Computed values

When the band of the O-H stretch of OH bonded to Hf and Si (one mode per cell) at the reacting site before the step Hf-O-H* + SiCl4 → Hf-O-SiCl3* + HCl (earlier: HfCl4 binds at O-H and loses Cl as HCl, then H2O replaces the grafted group's Cl with OH, releasing HCl (three times)) on α-cristobalite SiO2(101) with 4.9 single silanols per nm² (1.6 nm² cell) is calculated with r²SCAN+rVV10 (remark: not checked against measurements), the IR band intensity per simulation cell (electric field along the surface normal) is 14 km/mol.
We ran r²SCAN+rVV10 on the band of the Si-H stretch of SiH3 bonded to Si (one mode per cell) at the reacting site after the step Si2H6(g) → Si2H5* + H* (at an adatom and the nearest rest atom (bare Si and bare Si)) on clean Si(111)-2×2 with adatoms (1.5 nm² surface cell) (remark: not checked against measurements; this method's intensities are noisy on Si and Ge, and weak ones by twofold or more; the product may have lower forms) and found that its IR band intensity per simulation cell (electric field along the surface normal) is 21 km/mol.
We ran r²SCAN+rVV10 on the band of the Si-N stretch of NH2 bonded to Hf and Si (mixed with the motion of the slab's own bonds; 4 modes per cell) at the reacting site after the step N-H* + Hf(OMe)4 → N-Hf(OMe)3* + MeOH on β-Si3N4(0001) covered with NH2 (6.0 nm⁻²) and NH (6.0 nm⁻²) (1.5 nm² surface cell) (remark: not checked against measurements; the product may have lower forms) and found that its IR band intensity per simulation cell (electric field along the surface normal) is 230 km/mol.